Ti₂ZrN [C2/m]
functional: DFT (r2SCAN)
V/N: 15.4 A^3/atom

(112) CuPd₄Fe₃ surface [P4/mmm]
functional: DFT (r2SCAN)
γ_surf: 1.71 J/m^2

lanthanum chromate(V) [P2₁/c]
functional: hybrid DFT (HSE06)
calculated minimum direct band gap: 2.39 eV
density: 5.15 g/cm3
energy above the lowest-energy combination of other phases: 14 meV atom⁻¹

C₆H₈O₂N₃Cl [P2₁/c]
functional: r2SCAN+D4
lattice energy: 107.3 kJ mol⁻¹